DFT results

| Crystal | Symmetry | Case | Theory | Remark | Result |
|---|---|---|---|---|---|
| wurtzite AlN | P63mc | Ge on Al's site next to Y on Al's site, charge 0, spin 1/2, about C1 symmetry, nucleus: Al with 4 N at 1.87 to 1.90 Å, 3.17 Å from the atom with the most spin | r2SCAN on HSE06 geometries | this charge is never the stable one | aluminum-27 nuclear quadrupole coupling eQV_zz/h -1.90 MHz; N↑ − N↓ in the atom's Voronoi cell 0.012 electrons |
| α-Al2O3 | R-3c | Hf on Al's site next to a vacancy of O, charge -2, spin 1/2, about C1 symmetry, nucleus: Al with 6 O at 1.79 to 2.00 Å, 3.0 Å from the atom with the most spin | HSE06 | the sign means little, as η is near 1 | aluminum-27 nuclear quadrupole coupling eQV_zz/h -4.15 MHz; electric field gradient asymmetry parameter 0.98 |